DFT results

Zn2Fe3Ge (R-3m), spins up-up-down | r2SCAN meta-GGA | net spin moment: 0.35 μ_B/atom
Ba₃HfZr₂Sb₆ (C2/m, #12) | DFT (PBEsol) | lowest ω_opt(Γ) (< 0 if imaginary): 56.01 1/cm